DFT results

Calculations on the reaction SiH2Cl2(g) → SiHCl2* + H* (dissociative adsorption) at two neighbouring atoms of a step's edge (bare Si and bare Si) on otherwise H-covered Si(001)-2×1 with unrebonded SB steps (4.73 nm² cell) with r²SCAN+rVV10 (remark: not checked against measurements) yield an adsorption energy before reaction (negative if bound) of -0.35 eV and an E_rxn (product vs. separated reactants) of -2.39 eV.